Simulation summary

Crystal & Symmetry & Functional & Result \\
\hline
hexagonal Ir$_{12}$Ba$_{2}$Si$_{7}$ & P$\bar{6}$ & r²SCAN & occupation n_5p per Ba atom 5.9; centroid of the occupied Ba 5p PDOS (E$_{F}$ = 0) -12.37 eV; occupation n_5d per Ir atom 8.1; centroid of the occupied Ir 5d PDOS (E$_{F}$ = 0) -3.13 eV; occupation n_3p per Si atom 2.8; centroid of the occupied Si 3p PDOS (E$_{F}$ = 0) -4.63 eV \\
orthorhombic C$_{6}$H$_{14}$Ge$_{3}$N$_{2}$O$_{6}$ & P2$_{1}$2$_{1}$2 & r²SCAN+rVV10 & occupation n_4p per Ge atom 1.0; centroid of the occupied Ge 4p PDOS (E$_{VBM}$ = 0) -3.96 eV; occupation n_2p per C atom 2.9; centroid of the occupied C 2p PDOS (E$_{VBM}$ = 0) -5.15 eV; occupation n_2p per O atom 5.0; centroid of the occupied O 2p PDOS (E$_{VBM}$ = 0) -2.03 eV \\
RbCaNpBr6 & P-31c & r²SCAN+U & occupation n_4p per Rb atom 6.0; centroid of the occupied Rb 4p PDOS (E$_{VBM}$ = 0) -10.27 eV; occupation n_6d per Np atom 1.7; occupation n_5f per Np atom 4.2; centroid of the occupied Np 5f PDOS (E$_{VBM}$ = 0) -0.30 eV; occupation n_4p per Br atom 5.5 \\
CuGeF5 & Immm & r²SCAN & occupation n_2p per F atom 5.4; centroid of the occupied F 2p PDOS (E$_{VBM}$ = 0) -7.02 eV \\
tetragonal Sc$_{2}$Ba$_{3}$O$_{7}$ & I4/mmm & r²SCAN & occupation n_5p per Ba atom 5.9; centroid of the occupied Ba 5p PDOS (E$_{F}$ = 0) -10.46 eV; occupation n_3d per Sc atom 1.3; centroid of the occupied Sc 3d PDOS (E$_{F}$ = 0) -2.06 eV; occupation n_2p per O atom 5.1; centroid of the occupied O 2p PDOS (E$_{F}$ = 0) -1.42 eV \\
alpha-ZnC$_{2}$O$_{4}$·2H$_{2}$O & - & r²SCAN+rVV10 & occupation n_2p per O atom 4.9; centroid of the occupied O 2p PDOS (E$_{VBM}$ = 0) -3.83 eV \\
CsAlF4 & I4/mcm & r²SCAN & occupation n_5p per Cs atom 5.9; centroid of the occupied Cs 5p PDOS (E$_{VBM}$ = 0) -4.15 eV; occupation n_3p per Al atom 0.5; centroid of the occupied Al 3p PDOS (E$_{VBM}$ = 0) -3.61 eV; occupation n_2p per F atom 5.7; centroid of the occupied F 2p PDOS (E$_{VBM}$ = 0) -1.74 eV \\
Ca2N2I & C2/c & r²SCAN & occupation n_2p per N atom 4.0; centroid of the occupied N 2p PDOS (E$_{VBM}$ = 0) -4.61 eV; occupation n_5p per I atom 5.7; centroid of the occupied I 5p PDOS (E$_{VBM}$ = 0) -4.28 eV \\
tetragonal AgLiCl$_{2}$ & I$\bar{4}$2d & r²SCAN & occupation n_4d per Ag atom 9.9; centroid of the occupied Ag 4d PDOS (E$_{VBM}$ = 0) -1.57 eV; occupation n_3p per Cl atom 5.7; centroid of the occupied Cl 3p PDOS (E$_{VBM}$ = 0) -2.63 eV \\
Tl3BiSn2Te6 & C2/m & r²SCAN+rVV10 & occupation n_5s per Sn atom 1.7; centroid of the occupied Sn 5s PDOS (E$_{F}$ = 0) -6.45 eV; occupation n_5p per Sn atom 2.1; occupation n_5s per Te atom 1.8; centroid of the occupied Te 5s PDOS (E$_{F}$ = 0) -11.01 eV; occupation n_5p per Te atom 4.3 \\
trigonal RuMgCsCl$_{6}$ & P312 & r²SCAN+rVV10 & occupation n_5p per Cs atom 6.0; centroid of the occupied Cs 5p PDOS (E$_{VBM}$ = 0) -7.76 eV; occupation n_4d per Ru atom 6.5; centroid of the occupied Ru 4d PDOS (E$_{VBM}$ = 0) -2.26 eV; occupation n_3p per Cl atom 5.5; centroid of the occupied Cl 3p PDOS (E$_{VBM}$ = 0) -3.29 eV \\
Ba2Sb2S5 & Ima2 & r²SCAN+rVV10 & occupation n_5p per Ba atom 6.0; centroid of the occupied Ba 5p PDOS (E$_{VBM}$ = 0) -13.25 eV; occupation n_5s per Sb atom 1.8; centroid of the occupied Sb 5s PDOS (E$_{VBM}$ = 0) -9.00 eV; occupation n_5p per Sb atom 2.5; occupation n_3p per S atom 5.0 \\
trigonal Os$_{2}$YK$_{3}$O$_{9}$ & P$\bar{3}$m1 & r²SCAN & occupation n_2p per O atom 4.9; centroid of the occupied O 2p PDOS (E$_{F}$ = 0) -3.91 eV \\
tetragonal GaIr$_{2}$Mn$_{2}$Ti$_{2}$Ge & P$\bar{4}$m2 & r²SCAN & occupation n_4s per Ga atom 1.2; centroid of the occupied Ga 4s PDOS (E$_{F}$ = 0) -8.09 eV; occupation n_4p per Ga atom 2.8; centroid of the occupied Ga 4p PDOS (E$_{F}$ = 0) -4.01 eV; occupation n_4s per Ge atom 1.4; centroid of the occupied Ge 4s PDOS (E$_{F}$ = 0) -10.37 eV \\
tetragonal SnLa$_{4}$As$_{2}$ & I$\bar{4}$2d & r²SCAN+rVV10 & occupation n_5d per La atom 2.1; centroid of the occupied La 5d PDOS (E$_{F}$ = 0) -2.15 eV; occupation n_4f per La atom 0.2; centroid of the occupied La 4f PDOS (E$_{F}$ = 0) -1.69 eV; occupation n_5s per Sn atom 1.3; centroid of the occupied Sn 5s PDOS (E$_{F}$ = 0) -7.10 eV \\
tetragonal Ga$_{3}$Ir$_{4}$Zr & P4/mmm & r²SCAN & occupation n_4d per Zr atom 2.9; centroid of the occupied Zr 4d PDOS (E$_{F}$ = 0) -3.77 eV; occupation n_5d per Ir atom 8.1; centroid of the occupied Ir 5d PDOS (E$_{F}$ = 0) -3.25 eV; occupation n_4s per Ga atom 1.0; centroid of the occupied Ga 4s PDOS (E$_{F}$ = 0) -8.21 eV \\
cubic Cs2TlAsBr6 & Fm-3m, cubic & r²SCAN+rVV10 & occupation n_5p per Cs atom 6.0; centroid of the occupied Cs 5p PDOS (E$_{VBM}$ = 0) -8.69 eV; occupation n_6s per Tl atom 1.9; centroid of the occupied Tl 6s PDOS (E$_{VBM}$ = 0) -4.89 eV; occupation n_6p per Tl atom 1.1; occupation n_4s per As atom 2.0 \\
monoclinic Ga$_{2}$GeCl$_{8}$ & C2/m & r²SCAN+rVV10 & occupation n_4s per Ga atom 0.9; centroid of the occupied Ga 4s PDOS (E$_{VBM}$ = 0) -8.37 eV; occupation n_4p per Ga atom 1.5; occupation n_4s per Ge atom 2.0; centroid of the occupied Ge 4s PDOS (E$_{VBM}$ = 0) -5.51 eV; occupation n_4p per Ge atom 1.4 \\
tetragonal Mn$_{3}$V$_{2}$Ti & P4/mmm & r²SCAN & occupation n_3d per Ti atom 2.9; centroid of the occupied Ti 3d PDOS (E$_{F}$ = 0) -1.81 eV; occupation n_3d per V atom 3.9; centroid of the occupied V 3d PDOS (E$_{F}$ = 0) -2.00 eV; occupation n_3d per Mn atom 5.9; centroid of the occupied Mn 3d PDOS (E$_{F}$ = 0) -2.28 eV \\
tetragonal RuFeV$_{2}$ & P4/mmm & r²SCAN & occupation n_3d per V atom 3.9; centroid of the occupied V 3d PDOS (E$_{F}$ = 0) -2.47 eV; occupation n_3d per Fe atom 6.7; centroid of the occupied Fe 3d PDOS (E$_{F}$ = 0) -2.73 eV; occupation n_4d per Ru atom 7.3; centroid of the occupied Ru 4d PDOS (E$_{F}$ = 0) -3.53 eV \\
monoclinic C$_{6}$H$_{14}$N$_{4}$ & C2/c & r²SCAN+rVV10 & occupation n_2p per C atom 2.9; centroid of the occupied C 2p PDOS (E$_{VBM}$ = 0) -6.52 eV; occupation n_1s per H atom 0.7; centroid of the occupied H 1s PDOS (E$_{VBM}$ = 0) -6.43 eV; occupation n_2p per N atom 3.2; centroid of the occupied N 2p PDOS (E$_{VBM}$ = 0) -4.80 eV \\
orthorhombic Al$_{2}$PtMg & Cmcm & r²SCAN & occupation n_5d per Pt atom 9.1; centroid of the occupied Pt 5d PDOS (E$_{F}$ = 0) -4.36 eV; occupation n_3p per Al atom 2.5; centroid of the occupied Al 3p PDOS (E$_{F}$ = 0) -3.58 eV \\
tetragonal Al$_{5}$NiMnHf & I4mm & r²SCAN & occupation n_5d per Hf atom 3.6; centroid of the occupied Hf 5d PDOS (E$_{F}$ = 0) -2.55 eV; occupation n_3d per Mn atom 5.9; centroid of the occupied Mn 3d PDOS (E$_{F}$ = 0) -2.71 eV; occupation n_3d per Ni atom 8.9; centroid of the occupied Ni 3d PDOS (E$_{F}$ = 0) -2.38 eV \\
rhombohedral C$_{12}$H$_{18}$F$_{12}$FeN$_{6}$Sb$_{2}$ & R$\bar{3}$ & r²SCAN+rVV10 & occupation n_2p per F atom 5.6; centroid of the occupied F 2p PDOS (E$_{VBM}$ = 0) -4.87 eV \\
LaPd5Ga2 & Immm & r²SCAN & occupation n_5d per La atom 1.9; centroid of the occupied La 5d PDOS (E$_{F}$ = 0) -2.60 eV; occupation n_4f per La atom 0.2; centroid of the occupied La 4f PDOS (E$_{F}$ = 0) -2.16 eV; occupation n_4d per Pd atom 9.3; centroid of the occupied Pd 4d PDOS (E$_{F}$ = 0) -3.13 eV \\
trigonal UK$_{3}$Si$_{2}$O$_{8}$ & P$\bar{3}$m1 & r²SCAN+U & occupation n_3p per K atom 6.0; centroid of the occupied K 3p PDOS (E$_{VBM}$ = 0) -12.21 eV; occupation n_6d per U atom 1.7; centroid of the occupied U 6d PDOS (E$_{VBM}$ = 0) -4.07 eV; occupation n_5f per U atom 2.5; centroid of the occupied U 5f PDOS (E$_{VBM}$ = 0) -1.60 eV \\
orthorhombic bismuth antimonate & Cmcm & r²SCAN & occupation n_5p per Sb atom 1.0; centroid of the occupied Sb 5p PDOS (E$_{VBM}$ = 0) -5.07 eV; occupation n_2p per O atom 5.1; centroid of the occupied O 2p PDOS (E$_{VBM}$ = 0) -2.53 eV \\
triclinic C$_{24}$H$_{16}$FeN$_{10}$Se$_{2}$ & P$\bar{1}$ & r²SCAN+rVV10 & occupation n_1s per H atom 0.6; centroid of the occupied H 1s PDOS (E$_{VBM}$ = 0) -7.11 eV; occupation n_4p per Se atom 4.3; centroid of the occupied Se 4p PDOS (E$_{VBM}$ = 0) -2.03 eV \\
orthorhombic Rh$_{2}$Y$_{3}$Si$_{2}$ & Pbcm & r²SCAN & occupation n_4d per Y atom 2.0; centroid of the occupied Y 4d PDOS (E$_{F}$ = 0) -2.41 eV; occupation n_4d per Rh atom 8.4; centroid of the occupied Rh 4d PDOS (E$_{F}$ = 0) -3.00 eV; occupation n_3p per Si atom 3.0; centroid of the occupied Si 3p PDOS (E$_{F}$ = 0) -2.98 eV \\
C6H5BrN2O2 & Pna21 & r²SCAN+rVV10 & occupation n_2p per C atom 2.7; centroid of the occupied C 2p PDOS (E$_{VBM}$ = 0) -5.16 eV; occupation n_1s per H atom 0.6; centroid of the occupied H 1s PDOS (E$_{VBM}$ = 0) -6.61 eV; occupation n_2p per O atom 4.4; centroid of the occupied O 2p PDOS (E$_{VBM}$ = 0) -3.72 eV \\
trigonal MnBa$_{3}$Ge$_{2}$O$_{8}$ & P$\bar{3}$m1 & r²SCAN+U & occupation n_4p per Ge atom 1.0; centroid of the occupied Ge 4p PDOS (E$_{VBM}$ = 0) -4.31 eV; occupation n_2p per O atom 5.2; centroid of the occupied O 2p PDOS (E$_{VBM}$ = 0) -2.65 eV \\
tetragonal Ir$_{3}$RhLa$_{2}$As$_{4}$ & P$\bar{4}$m2 & r²SCAN & occupation n_5d per Ir atom 7.9; centroid of the occupied Ir 5d PDOS (E$_{F}$ = 0) -3.23 eV; occupation n_4s per As atom 1.5; centroid of the occupied As 4s PDOS (E$_{F}$ = 0) -12.16 eV; occupation n_4p per As atom 3.4; centroid of the occupied As 4p PDOS (E$_{F}$ = 0) -4.65 eV \\